Simulation summary

Task: estimate the HSE06 result for nitrogen substituting for oxygen in amorphous InGaZnO₄ (mean over 3 sites with 3 In + 1 Ga around the replaced O) (remark: a learned potential made the glass; not checked against measurements, and a related check on crystals missed; a single hole may be bound too weakly).
Answer: Ec − ε(+/0) 0.91 eV, Ec − ε(0/-) 1.10 eV, ε(+/0) − Ev 1.63 eV and ε(0/-) − Ev 1.43 eV

Task: estimate the HISS result for interstitial O in amorphous In-Ga-Zn oxide (In:Ga:Zn = 1:3:6) (at a site where it rests at charge 0 as a peroxide ion, with O bonded to Ga at 1.92 Å, Zn at 2.13 Å, Zn at 2.19 Å, and O bonded to Zn at 2.08 Å, Ga at 2.08 Å) (remark: a learned potential made the glass; not checked against measurements, and a related check on crystals missed; a single hole may be bound too weakly; one site in one model; includes a lasting rearrangement of the glass; a lower form of another sort isn't counted).
Answer: Ec − ε(-/2-) 2.14 eV and ε(-/2-) − Ev 1.35 eV

Q: What does DD-PBE0 give for N on O's site in amorphous In-Zn oxide (In:Zn = 5:1) (at an O site originally bonded to Zn at 1.97 Å, Zn at 2.01 Å, In at 2.16 Å, In at 2.18 Å) (remark: a learned potential made the glass; not checked against measurements, and a related check on crystals missed; one site in one model)?
A: The Ec − ε(+/-) is 0.60 eV and the ε(+/-) − Ev is 1.81 eV.

Q: What does r²SCAN give for F_O in amorphous In-Ga-Zn-O (In:Ga:Zn = 3:1:2) (mean over sites) (remark: a learned potential made the glass; not checked against measurements; some sites trap no further electrons; some of its traps are shallow in r2SCAN, and may ionise in a larger cell)?
A: The Ec − ε(+/-) is -1.00 eV.

Task: estimate the HSE06 result for interstitial O₂ in a-InGaZnO with In:Ga:Zn = 2:3:1 (at a site beside a void where it rests at charge 0 as a triplet O2 molecule, with O bonded to no metal, and O bonded to no metal) (remark: a learned potential made the glass; not checked against measurements, and a related check on crystals missed; one site in one model).
Answer: Ec − ε(0/2-) 0.36 eV, Ec − ε(0/-) 0.34 eV and Ec − ε(-/2-) 0.38 eV

Task: estimate the HSE06 (relaxed in HSE06) result for interstitial O in amorphous In-Ga-Zn oxide (In:Ga:Zn = 5:1:6) (mean over sites) (remark: a learned potential made the glass; not checked against measurements, and a related check on crystals missed).
Answer: Ec − ε(0/-) 0.30 eV, Ec − ε(-/2-) 1.14 eV, ε(0/2-) − Ev 1.50 eV, ε(0/-) − Ev 1.93 eV and ε(-/2-) − Ev 1.08 eV

Task: estimate the HISS result for the O₂ interstitial in amorphous In-Ga oxide with a cation ratio of In:Ga = 1:1 (at a site beside a void where it rests at charge 0 as a triplet O2 molecule, with O bonded to no metal, and O bonded to no metal) (remark: a learned potential made the glass; not checked against measurements, and a related check on crystals missed; one site in one model).
Answer: Ec − ε(0/2-) 0.79 eV, Ec − ε(0/-) 0.90 eV and Ec − ε(-/2-) 0.67 eV

Task: estimate the HSE06 (relaxed in HSE06) result for F_O in amorphous In-Ga-Zn-O (In:Ga:Zn = 1:4:1) (at an O site originally bonded to Ga at 1.80 Å, Ga at 1.81 Å, Ga at 2.03 Å) (remark: a learned potential made the glass; not checked against measurements; one site in one model; the ion has left its site, so it's more like an interstitial near a neutral vacancy).
Answer: Ec − ε(+/-) -0.40 eV